DFT results

With HSE06 hybrid DFT, we obtain for Cu<sub>3</sub>MnO<sub>6</sub> [Cmmm] a calculated band gap E<sub>g</sub> of 0.73 eV.